Relaxed structures from a DFT study of SiMe3(NMe2) adsorbed on hydroxylated MgO(111), with 13.1 bridging OH per nm²

They can include metastable forms and reference structures, such as a clean host or a free molecule. Learned potentials proposed many of the starting structures, and made any amorphous part.

A slab (C5H39Mg36NO48Si), relaxed in r2SCAN+rVV10 with the first 36 atoms held:
130
Lattice="10.2758 0 0 -5.1379 8.8991 0 0 0 30" pbc="T T F"
H 0.854 1.482 5
H 5.992 1.482 5
H 3.423 2.966 5
H 8.561 2.966 5
H 0.854 4.449 5
H 5.992 4.449 5
H -1.714 5.932 5
H 3.423 5.932 5
H 0.854 7.415 5
H 5.992 7.415 5
H -1.714 8.898 5
H 3.424 8.898 5
O 0.855 1.48 5.954
O 5.993 1.48 5.954
O 3.424 2.963 5.954
O 8.562 2.963 5.954
O 0.855 4.446 5.954
O 5.993 4.446 5.954
O -1.714 5.929 5.954
O 3.424 5.929 5.954
O 0.855 7.412 5.954
O 5.993 7.412 5.954
O -1.714 8.896 5.954
O 3.424 8.896 5.954
Mg 2.567 1.48 7.016
Mg 7.705 1.48 7.016
Mg -0.002 2.963 7.016
Mg 5.136 2.963 7.016
Mg 2.567 4.446 7.016
Mg 7.705 4.446 7.016
Mg -0.002 5.93 7.016
Mg 5.136 5.93 7.016
Mg -2.57 7.413 7.016
Mg 2.567 7.413 7.016
Mg -0.002 8.896 7.016
Mg 5.136 8.896 7.016
O 4.279 1.48 8.234
O 9.418 1.481 8.235
O 1.71 2.963 8.236
O 6.848 2.963 8.234
O -0.858 4.447 8.235
O 4.279 4.447 8.235
O 1.71 5.929 8.236
O 6.848 5.93 8.235
O -0.858 7.412 8.235
O 4.28 7.413 8.235
O -3.427 8.897 8.234
O 1.711 8.896 8.233
Mg 0.854 1.481 9.447
Mg 5.992 1.479 9.443
Mg -1.712 2.965 9.448
Mg 3.423 2.964 9.447
Mg 5.992 4.447 9.445
Mg -1.714 5.929 9.448
Mg 3.423 5.928 9.447
Mg 0.854 7.413 9.448
Mg 5.993 7.414 9.447
Mg -1.714 8.896 9.447
Mg 3.424 8.896 9.444
Mg 0.852 4.447 9.451
O 2.567 1.48 10.662
O 7.704 1.477 10.655
O -0.003 2.966 10.664
O 5.135 2.962 10.658
O 2.567 4.446 10.661
O 7.707 4.445 10.656
O -0.004 5.929 10.668
O 5.136 5.927 10.662
O -2.572 7.418 10.654
O 2.568 7.412 10.657
O -0.001 8.897 10.656
O 5.136 8.898 10.658
Mg 4.281 1.48 11.874
Mg 9.419 1.479 11.873
Mg 1.71 2.964 11.878
Mg 6.849 2.961 11.862
Mg 4.28 4.446 11.885
Mg -0.865 4.454 11.904
Mg -3.421 5.928 11.87
Mg 1.71 5.93 11.878
Mg -0.862 7.408 11.881
Mg 4.279 7.412 11.875
Mg -3.425 8.898 11.879
Mg 1.712 8.897 11.872
O 0.853 1.48 12.944
O 5.993 1.481 12.94
O 3.424 2.961 12.943
O 8.555 2.953 12.937
O 0.859 4.445 12.949
O 5.998 4.442 12.937
O 3.422 5.931 12.944
O 0.859 7.419 12.935
O 5.993 7.412 12.928
O -1.71 8.897 12.942
O 3.424 8.896 12.941
O -1.72 5.936 12.951
H 0.844 1.527 13.896
H 5.998 1.483 13.894
H 8.508 2.897 13.887
H 3.421 2.962 13.896
H 0.87 4.447 13.902
H 6.067 4.381 13.885
H 3.377 5.918 13.896
H -1.898 6.036 13.889
H -4.291 7.435 13.88
H 0.87 7.459 13.887
H -1.627 8.892 13.892
H 3.445 8.878 13.894
H 5.268 5.921 15.055
H -3.336 8.773 15.12
H -1.234 4.274 15.359
H -0.066 6.317 15.366
H 7.394 4.159 15.987
N -2.032 6.083 16.036
H -0.806 7.793 15.995
C -1.913 4.638 16.139
C 5.308 6.003 16.145
C -0.727 6.715 16.145
C -3.426 8.662 16.204
H 0.771 0.229 16.509
H 4.43 6.571 16.469
H 5.211 4.999 16.565
H 2.518 0.334 16.672
Si -3.42 6.869 16.739
H -1.515 4.311 17.114
H -0.246 6.536 17.121
C -3.379 6.803 18.614
H 6.9 5.772 18.976
H -2.487 7.296 19.01
H 6.027 7.302 19.049

A slab (C5H39Mg36NO48Si), relaxed in r2SCAN+rVV10 with the first 36 atoms held:
130
Lattice="10.2758 0 0 -5.1379 8.8991 0 0 0 30" pbc="T T F"
H 0.854 1.482 5
H 5.992 1.482 5
H 3.423 2.966 5
H 8.561 2.966 5
H 0.854 4.449 5
H 5.992 4.449 5
H -1.714 5.932 5
H 3.423 5.932 5
H 0.854 7.415 5
H 5.992 7.415 5
H -1.714 8.898 5
H 3.424 8.898 5
O 0.855 1.48 5.954
O 5.993 1.48 5.954
O 3.424 2.963 5.954
O 8.562 2.963 5.954
O 0.855 4.446 5.954
O 5.993 4.446 5.954
O -1.714 5.929 5.954
O 3.424 5.929 5.954
O 0.855 7.412 5.954
O 5.993 7.412 5.954
O -1.714 8.896 5.954
O 3.424 8.896 5.954
Mg 2.567 1.48 7.016
Mg 7.705 1.48 7.016
Mg -0.002 2.963 7.016
Mg 5.136 2.963 7.016
Mg 2.567 4.446 7.016
Mg 7.705 4.446 7.016
Mg -0.002 5.93 7.016
Mg 5.136 5.93 7.016
Mg -2.57 7.413 7.016
Mg 2.567 7.413 7.016
Mg -0.002 8.896 7.016
Mg 5.136 8.896 7.016
O 4.28 1.48 8.236
O 9.416 1.483 8.234
O 1.71 2.963 8.235
O 6.849 2.963 8.237
O -0.858 4.446 8.237
O 4.28 4.446 8.235
O 1.711 5.929 8.236
O 6.849 5.929 8.234
O -0.858 7.413 8.235
O 4.279 7.411 8.232
O -3.425 8.896 8.232
O 1.711 8.897 8.235
Mg 0.855 1.482 9.443
Mg 3.422 2.964 9.449
Mg 8.561 2.965 9.449
Mg 5.993 4.447 9.449
Mg -1.714 5.93 9.449
Mg 3.423 5.927 9.444
Mg 0.855 7.415 9.449
Mg 5.993 7.411 9.44
Mg -1.712 8.896 9.445
Mg 3.422 8.897 9.443
Mg 5.993 1.479 9.451
Mg 0.856 4.446 9.45
O 5.137 8.895 10.635
O 2.566 1.482 10.658
O 7.705 1.477 10.668
O 0.001 2.962 10.668
O 5.135 2.965 10.661
O 2.568 4.445 10.662
O 7.704 4.448 10.662
O -0.002 5.931 10.661
O 5.137 5.929 10.658
O -2.57 7.412 10.658
O 2.567 7.415 10.658
O -0.001 8.895 10.662
Mg 4.28 1.479 11.873
Mg 9.42 1.477 11.87
Mg 1.708 2.956 11.899
Mg 6.848 2.964 11.881
Mg -0.857 4.448 11.88
Mg 4.279 4.446 11.883
Mg 1.712 5.93 11.873
Mg 6.847 5.933 11.888
Mg -0.856 7.414 11.883
Mg 4.28 7.412 11.851
Mg -3.426 8.896 11.851
Mg 1.719 8.895 11.898
O 0.852 1.46 12.946
O 5.988 1.48 12.942
O 3.427 2.96 12.946
O 8.562 2.962 12.938
O 5.993 4.447 12.945
O 0.857 4.451 12.942
O -1.714 5.929 12.945
O 3.426 5.934 12.936
O 0.856 7.408 12.945
O 5.986 7.425 12.928
O -1.718 8.896 12.936
O 3.443 8.888 12.946
H 3.404 0.022 13.889
H 0.76 1.217 13.866
H 5.916 1.504 13.893
H -1.741 3.017 13.889
H 3.375 2.959 13.898
H 5.979 4.45 13.899
H 0.873 4.529 13.892
H -1.712 5.944 13.899
H 3.413 5.959 13.889
H 0.882 7.452 13.898
H 5.907 7.561 13.868
H 3.693 8.845 13.866
H 7.681 1.263 14.972
H 0.218 2.884 14.971
H 4.971 6.802 15.536
H -3.223 8.007 15.531
H 1.959 0.811 15.987
H 3.474 7.613 15.995
N -5.096 8.845 16.006
C 7.736 1.349 16.062
C 0.113 2.883 16.061
C 4.542 7.552 16.212
C -3.656 8.754 16.208
H 7.255 2.289 16.35
H -0.464 3.769 16.344
H 7.147 0.54 16.501
H 1.107 2.992 16.503
Si -0.772 1.353 16.661
H 4.664 7.173 17.241
H -3.386 8.46 17.235
C -0.755 1.325 18.537
H 9.011 0.441 18.929
H 0.265 1.32 18.929
H -1.259 2.202 18.95

A slab (C5H39Mg36NO48Si), relaxed in r2SCAN+rVV10 with the first 36 atoms held:
130
Lattice="10.2758 0 0 -5.1379 8.8991 0 0 0 30" pbc="T T F"
H 0.854 1.482 5
H 5.992 1.482 5
H 3.423 2.966 5
H 8.561 2.966 5
H 0.854 4.449 5
H 5.992 4.449 5
H -1.714 5.932 5
H 3.423 5.932 5
H 0.854 7.415 5
H 5.992 7.415 5
H -1.714 8.898 5
H 3.424 8.898 5
O 0.855 1.48 5.954
O 5.993 1.48 5.954
O 3.424 2.963 5.954
O 8.562 2.963 5.954
O 0.855 4.446 5.954
O 5.993 4.446 5.954
O -1.714 5.929 5.954
O 3.424 5.929 5.954
O 0.855 7.412 5.954
O 5.993 7.412 5.954
O -1.714 8.896 5.954
O 3.424 8.896 5.954
Mg 2.567 1.48 7.016
Mg 7.705 1.48 7.016
Mg -0.002 2.963 7.016
Mg 5.136 2.963 7.016
Mg 2.567 4.446 7.016
Mg 7.705 4.446 7.016
Mg -0.002 5.93 7.016
Mg 5.136 5.93 7.016
Mg -2.57 7.413 7.016
Mg 2.567 7.413 7.016
Mg -0.002 8.896 7.016
Mg 5.136 8.896 7.016
O 4.279 1.479 8.235
O 9.42 1.48 8.233
O 1.711 2.963 8.237
O 6.848 2.963 8.233
O -0.856 4.447 8.233
O 4.279 4.447 8.235
O 1.711 5.93 8.236
O 6.848 5.931 8.233
O -0.857 7.414 8.237
O 4.28 7.412 8.237
O -3.427 8.896 8.236
O 1.71 8.895 8.233
Mg 0.856 1.479 9.449
Mg 5.99 1.477 9.442
Mg -1.709 2.963 9.439
Mg 0.856 4.448 9.449
Mg 5.99 4.45 9.442
Mg -1.714 5.931 9.446
Mg 0.856 7.414 9.449
Mg 5.994 7.412 9.449
Mg 3.424 8.895 9.446
Mg 3.423 -0.001 9.451
Mg 3.424 2.963 9.451
Mg 3.423 5.928 9.451
O 7.71 1.477 10.644
O -2.566 4.45 10.644
O 5.138 0.003 10.668
O 2.568 1.48 10.664
O -0.003 2.963 10.663
O 5.131 2.963 10.653
O 2.568 4.447 10.664
O -0.001 5.931 10.662
O 5.137 5.924 10.668
O -2.571 7.412 10.66
O 2.567 7.415 10.66
O 5.137 8.895 10.662
Mg 6.849 2.964 11.819
Mg 6.851 0.002 11.883
Mg 4.285 1.482 11.897
Mg 9.418 1.481 11.88
Mg 1.712 2.964 11.878
Mg -0.858 4.447 11.88
Mg 4.285 4.445 11.896
Mg 1.711 5.931 11.882
Mg 6.851 5.925 11.882
Mg -0.857 7.413 11.876
Mg 4.281 7.413 11.876
Mg -3.427 8.895 11.882
O 0.855 1.482 12.943
O 6.01 1.494 12.941
O 3.422 2.964 12.948
O 8.547 2.964 12.925
O 0.856 4.445 12.943
O 6.01 4.434 12.941
O -1.712 5.93 12.943
O 3.424 5.935 12.943
O 0.857 7.415 12.943
O 5.994 7.411 12.943
O -1.713 8.892 12.944
O 3.427 8.896 12.943
H 0.842 1.478 13.896
H 6.177 1.695 13.86
H 3.36 2.967 13.9
H 8.376 2.964 13.862
H 6.18 4.232 13.86
H 0.84 4.448 13.896
H -1.721 5.945 13.896
H 3.368 5.988 13.894
H 5.956 7.352 13.894
H 0.818 7.472 13.894
H -1.765 8.843 13.895
H 3.418 8.883 13.896
H 4.499 1.327 15.015
H 4.499 4.62 15.01
H 8.599 1.77 15.529
H -1.676 4.175 15.521
H 7.149 0.881 15.998
N 6.939 2.975 16.011
H 7.152 5.067 15.986
C 4.436 1.44 16.101
C 4.437 4.511 16.097
C 7.74 1.774 16.212
C 7.742 4.175 16.205
H 3.378 1.504 16.373
H 3.379 4.448 16.369
H 4.832 0.532 16.564
H 4.832 5.421 16.556
Si 5.322 2.977 16.685
H 8.136 1.689 17.237
H -2.137 4.264 17.229
C 5.375 2.978 18.561
H 5.893 2.097 18.948
H 5.89 3.862 18.947
H 4.367 2.977 18.984

A slab (C5H39Mg36NO48Si), relaxed in r2SCAN+rVV10 with the first 36 atoms held:
130
Lattice="10.2758 0 0 -5.1379 8.8991 0 0 0 30" pbc="T T F"
H 0.854 1.482 5
H 5.992 1.482 5
H 3.423 2.966 5
H 8.561 2.966 5
H 0.854 4.449 5
H 5.992 4.449 5
H -1.714 5.932 5
H 3.423 5.932 5
H 0.854 7.415 5
H 5.992 7.415 5
H -1.714 8.898 5
H 3.424 8.898 5
O 0.855 1.48 5.954
O 5.993 1.48 5.954
O 3.424 2.963 5.954
O 8.562 2.963 5.954
O 0.855 4.446 5.954
O 5.993 4.446 5.954
O -1.714 5.929 5.954
O 3.424 5.929 5.954
O 0.855 7.412 5.954
O 5.993 7.412 5.954
O -1.714 8.896 5.954
O 3.424 8.896 5.954
Mg 2.567 1.48 7.016
Mg 7.705 1.48 7.016
Mg -0.002 2.963 7.016
Mg 5.136 2.963 7.016
Mg 2.567 4.446 7.016
Mg 7.705 4.446 7.016
Mg -0.002 5.93 7.016
Mg 5.136 5.93 7.016
Mg -2.57 7.413 7.016
Mg 2.567 7.413 7.016
Mg -0.002 8.896 7.016
Mg 5.136 8.896 7.016
O 4.28 1.48 8.236
O 9.417 1.48 8.235
O 1.712 2.963 8.234
O 6.849 2.962 8.235
O -0.858 4.447 8.235
O 4.28 4.446 8.235
O 1.71 5.93 8.235
O 6.849 5.93 8.234
O -0.858 7.413 8.235
O 4.279 7.413 8.233
O -3.426 8.896 8.234
O 1.711 8.897 8.236
Mg 0.854 1.48 9.447
Mg 3.424 2.963 9.447
Mg 8.561 2.963 9.448
Mg 0.855 4.445 9.446
Mg 5.993 4.444 9.448
Mg -1.714 5.93 9.445
Mg 3.423 5.929 9.444
Mg 0.854 7.414 9.447
Mg 5.992 7.414 9.443
Mg -1.713 8.896 9.448
Mg 3.424 8.896 9.448
Mg 5.994 1.482 9.451
O 2.567 1.48 10.662
O 7.706 1.482 10.667
O 0.003 2.962 10.653
O 5.139 2.963 10.664
O 2.569 4.445 10.658
O 7.703 4.446 10.656
O -0.004 5.932 10.662
O 5.134 5.931 10.655
O -2.571 7.414 10.658
O 2.566 7.412 10.657
O -0.002 8.896 10.661
O 5.137 8.895 10.656
Mg 4.281 1.481 11.878
Mg 9.415 1.485 11.881
Mg 1.712 2.961 11.88
Mg 6.859 2.966 11.904
Mg -0.862 4.442 11.868
Mg 4.279 4.446 11.873
Mg 1.711 5.931 11.875
Mg 6.848 5.931 11.863
Mg -0.859 7.413 11.885
Mg 4.28 7.41 11.872
Mg -3.427 8.895 11.875
Mg 1.712 8.896 11.878
O 0.854 1.476 12.942
O 5.99 1.476 12.949
O 3.425 2.965 12.943
O 0.853 4.446 12.928
O 5.987 4.457 12.938
O -1.72 5.926 12.937
O 3.423 5.929 12.94
O 0.857 7.413 12.944
O 5.993 7.411 12.94
O -1.716 8.897 12.943
O 3.427 8.888 12.935
O -1.705 2.965 12.95
H 3.423 0.002 13.896
H 0.805 1.414 13.892
H 5.99 1.467 13.902
H 3.475 2.95 13.896
H -1.522 3.07 13.887
H 0.859 4.447 13.88
H 5.966 4.52 13.888
H -1.805 5.894 13.886
H 3.395 5.916 13.894
H 5.993 7.405 13.894
H 0.869 7.459 13.896
H 3.457 8.856 13.887
H 1.591 2.957 15.101
H -0.067 5.827 15.078
H 8.096 1.342 15.356
H 6.917 3.375 15.361
H -0.528 1.237 15.972
N -1.39 3.156 16.029
H -2.627 4.857 15.985
C 8.777 1.709 16.132
C 7.577 3.779 16.138
C 1.541 3.073 16.188
C 0.004 5.737 16.166
H 2.416 3.65 16.501
H 0.94 6.208 16.479
H 1.633 2.083 16.64
H -0.809 6.318 16.608
Si -0.013 3.956 16.738
H 8.389 1.378 17.11
H 7.098 3.6 17.115
C -0.084 3.929 18.613
H -0.099 2.905 18.995
H -0.98 4.434 18.985
H 0.781 4.431 19.052
